Formula  Symmetry  Method  Energy of mixing from BaO2 and SrO2 in the I4/mmm structure [meV/atom]
orthorhombic ordered Ba₀.₅Sr₀.₅O₂  Cmmm  RPA@r2SCAN  35.01